Q: What does r²SCAN give for AuAg4Sn in C2/m?
A: The lowest zone-centre optic mode frequency (negative when imaginary) is 53.69 cm^-1.

Task: estimate the r²SCAN result for Cd2Zn2SeS3 in C2.
Answer: volume 23.1 Å³/atom